SnGe3Si (R3m), point defect P_Sn (site 1 of 2), 1-in-6 replacement | PBEsol (remark: doubtful: it relaxed to a cell whose proportions differ from the given one's by over 8%) | near-Fermi-level density of states (DOS, window half-width ≈ 0.4 eV): 0.182 states/eV per atom